According to GGA-PBEsol, monoclinic HfIr2NiSi4 (space group Pm, no. 6) (ε_biax = -1.6% in the (010) plane) has a near-Fermi-level density of states (DOS, window half-width ≈ 0.2 eV) of 0.497 states/eV per atom.
According to CHGNet 0.3.0 (machine-learned potential), SnSiO4 (space group Cmmm) (-0.8% uniaxial strain along [100]) has a strain energy per atom of 0.733 meV atom⁻¹ and a uniaxial stress (tension positive) of -2.927 GPa.
At the GGA-PBEsol level, MgSnO2 (space group P21/m) (-1% uniaxial strain along [010]) shows a harmonic mean of the directional hole effective masses of 1.204 m_e, a strain energy per atom of 0.393 meV atom⁻¹ and a uniaxial stress (tension positive) of -0.599 GPa.
At the GGA-PBEsol level, monoclinic Pb4SSe2Te (space group Cm, no. 8) (ε_biax = -0.75% in the (100) plane) shows a unit-cell parameter a of 14.51 angstrom, a unit cell dimension b of 4.307 angstrom, a unit-cell edge length c of 7.449 angstrom, a density of 8.300 g/cm^3, an average nearest-neighbour interatomic distance of 3.013 angstrom and a shortest Se nearest-neighbour distance of 3.036 angstrom.
According to PET-OMat-S (machine-learned potential), trigonal GaN2Y (space group P3m1, no. 156) (remark: without LO-TO splitting) has a highest-frequency Γ mode without LO–TO splitting of 601 cm⁻¹.
According to r²SCAN, orthorhombic AsCoIrP (space group Pmm2, no. 25) has a near-Fermi-level density of states (DOS, window half-width ≈ 0.2 eV) of 0.560 states/eV per atom.
According to TPSS, tetragonal AlBi2O6Sc (space group P4/mmm, no. 123) (pressurized to 4 GPa) has an effective mass of electrons of 0.16 m_e.
At the GGA-PBE level, tetragonal CNZr2 (space group P4/mmm, no. 123) (+3% [001] uniaxial strain) shows an atomic volume of 12.8 Å3/atom.
According to PET-MAD-S 1.6 (machine-learned potential), VNbCB (space group R3m) (+2% uniaxial strain along [0001]) has an atomic volume of 10.7 Å3/atom.
At the GW (G0W0 from PBE) level, C (space group Fd-3m) (-0.5% biaxial strain in the (001) plane) shows a calculated lowest direct bandgap of 7.364 eV. Experiment gives unstrained C (diamond, Fd-3m) a smallest direct gap of 7.2 eV (298 K).
At the GGA-PBEsol level, trigonal C2K2Pt (space group P-3m1, no. 164) shows an effective mass of electrons of 0.24 m_e.
According to WC, cubic Li3Na (space group Fm-3m, no. 225) has a near-Fermi-level density of states (DOS, window half-width ≈ 0.2 eV) of 0.463 states/eV per atom and a ⟨v_F⟩ of 8.264 10⁵ m/s.
According to GW (G0W0 from PBE), rhombohedral MoSTe (space group R3m, no. 160) has a calculated VBM–CBM gap of 0.66 eV.
At the GGA-PBEsol level, orthorhombic Hf2Si6Ti (space group C222, no. 21) (in the TiTa2Si6 lattice) shows a near-Fermi-level density of states (DOS, window half-width ≈ 0.2 eV) of 0.365 states/eV per atom.
At the GFN1-xTB (tight binding) level, triclinic NbS8TaW2 (space group P1, no. 1) (ε_biax = -2% in the (100) plane) (remark: doubtful: the average over energy may be far from the value at the Fermi level itself, and can even change the other way) shows a near-Fermi-level density of states (DOS, window half-width ≈ 0.4 eV) of 0.578 states/eV per atom.
At the LAK level, tetragonal Pb4Se5Sn (space group I4/mmm, no. 139) shows a calculated VBM–CBM gap of 0.39 eV.